{"compound": "orthorhombic tungsten molybdenum vanadium sulfide (W2MoVS8)", "space_group": "Pmm2", "system": "neutral antisite vanadium on the tungsten sublattice (site 1 of 2), 24-atom cell, chemical potentials of the pure elements", "method": "PET-OMat-S (machine-learned potential)", "remark": "doubtful: it includes the strain energy of another functional's geometry", "defect formation enthalpy ΔHf [eV]": -0.36}
{"compound": "monoclinic intermetallic TiAl", "space_group": "C2/m", "system": "(010) surface plane, t_film = 13.2 Å", "method": "PBE", "N(E) within ~0.2 eV of EF [states/eV per atom]": 0.740}
{"compound": "trigonal Ca2Mg4AsBi3", "space_group": "P3m1", "method": "PBEsol", "K0 [GPa]": 41}
{"compound": "rhombohedral InGaSbBi", "space_group": "R3m", "method": "PET-OMat-S (machine-learned potential)", "lowest zone-center optical phonon frequency (negative if imaginary) [cm^-1]": 23.98}
{"compound": "tetragonal Na2Mn2AsSb", "space_group": "P4mm", "system": "magnesium-on-sodium substitution (Mg_Na) (9-fold site), 1/8 substitution", "method": "PBEsol", "length of lattice vector a [Å]": 4.155, "unit cell dimension c [Å]": 7.099, "mean dopant-site bond length (CN = 9) [Å]": 2.980, "change in average atomic volume [%]": -2.344}
{"compound": "orthorhombic tantalum titanium silicide (TaTi3Si4)", "space_group": "Pmmm", "system": "niobium-on-titanium substitution (Nb_Ti) (site 1 of 3), 1/12 substitution", "method": "r2SCAN", "N(E) within ~0.4 eV of EF [states/eV per atom]": 0.548}
{"compound": "rhombohedral intermetallic Mg4GaBi", "space_group": "R-3m", "method": "PBEsol", "N(E) within ~0.4 eV of EF [states/eV per atom]": 0.179}
{"compound": "HfSiTe", "space_group": "P4/nmm", "system": "Zr substituting for Hf, 25% Zr", "method": "r2SCAN+rVV10", "N(E) within ~0.4 eV of EF [states/eV per atom]": 0.212}
{"compound": "CuAlNCl", "space_group": "P3m1", "system": "(11-20) surface, 4.9 Å film", "method": "PBE", "average nearest-neighbor distance [Å]": 1.950, "slab thickness d between the centres of the outermost atoms [Å]": 4.803, "shortest interatomic distance [Å]": 1.781}
{"compound": "hexagonal magnesium yttrium telluride (MgY2Te4)", "space_group": "P-6m2", "system": "neutral tellurium vacancy (V_Te) (4-fold site), cell size N_atoms = 28", "method": "PBEsol", "calculated maximum bandgap in the neighbourhood of the Fermi energy [eV]": 0.714, "calculated HOMO-LUMO gap [eV]": 0.714}
{"compound": "WMo2", "system": "(010) film, about 9 Å thick ({110} on the underlying cubic axes), with Re for the outermost Mo", "method": "LDA", "N(E) within ~0.2 eV of EF [states/eV per atom]": 0.950}
{"compound": "monoclinic hafnium zirconium gallium nitride (Hf5ZrGa2N2)", "space_group": "Cm", "method": "PET-MAD-S 1.6 (machine-learned potential)", "V/N [Å^3/atom]": 16.4}